DFT results

Rh5TaTi4 (No. 123) by DFT (r2SCAN) => D(EF) 0.69 per eV per atom
FeMnGe (No. 164) by DFT (r2SCAN) => Ge 4p electron count per atom (filled states) 3.3, centre of gravity of the occupied Ge 4p states with respect to the Fermi energy -4.31 eV
K6SnF12 (R-3) by DFT (r2SCAN) => tin 5s density of states at the Fermi energy per eV per tin atom 0.00, tin 5p density of states at the Fermi energy per eV per tin atom 0.00, fluorine 2p density of states at the Fermi energy per eV per fluorine atom 1.06
CrSbS (No. 198) by DFT (r2SCAN) => minimum Cr–S interatomic distance 2.49 angstrom, minimum Sb–S interatomic distance 2.51 angstrom
IrMnAc2O8 (No. 2) by r2SCAN+U => effective mass of holes in the b direction 0.75 m0, effective mass of holes at an angle of 18° to [101] 22 m0
Y4MgAg2Au (R-3m) by DFT (r2SCAN) => volume 24.4 Å3/atom
Cu2NiMn (No. 139) by DFT (r2SCAN) => μ_0M_s 1.08 T, spin polarisation at the Fermi level -23 %
K6TeO6 (No. 148) by r2SCAN shifted to the HSE06 gap => ordinary refractive index at 589 nm 1.71, refractive index for 589 nm light polarised parallel to the c-axis 1.74
La3YNi8 (R3m) by DFT (r2SCAN) => mean Bader effective charge QB of La 1.11 e, mean Bader effective charge QB of Y 1.51 e, mean Bader effective charge QB of Ni -0.60 e
vacancy-ordered double perovskite rubidium hexaiodopalladate by r2SCAN+rVV10 => CIE L* 39, a* value 34, CIELAB b* -12, CIELAB chroma C* 36
C8H6BrN (No. 2) by r2SCAN+rVV10 shifted to the HSE06 gap => direct absorption onset at α = 1 μm⁻¹ 4.53 eV, computed excess of the optical onset over the energy gap 0.12 eV, direct absorption onset at α = 10 μm⁻¹ 4.56 eV, direct optical absorption coefficient α at λ = 589 nm 0.00 per μm, ideal solar cell efficiency η (thickness L = 0.5 μm, direct absorption) 0.0 %
Pd2CuF6 (No. 136) by DFT (r2SCAN) => hydrostatic pressure coefficient of the energy gap -8.0 meV/GPa, computed derivative of the band gap with respect to ln V 0.88 eV, computed dE_g^dir/d ln V 0.55 eV, log-log slope of magnetic moment versus volume 0.12, bulk modulus under hydrostatic loading 111 GPa